Calculated properties

Within vdW-DF-cx, a freestanding sheet of In2TeSe is found to have a mean 2D Young's modulus of 45.78 N/m.
Within r2SCAN meta-GGA, a freestanding sheet of AlB3N2P2 is found to have a mean 2D Young's modulus of 188.9 N/m.
A freestanding sheet of cadmium bromide (CdBr2) was studied in DFT-LDA, where its mean 2D Young's modulus equals 28.36 N/m.
Within DFT (PBEsol), a sheet of ZrSnTeS3 (remark: doubtful: differences from other cells or methods may come from unequal k-meshes, smearings or other settings) is found to have a mean 2D Young's modulus of 53.38 N/m.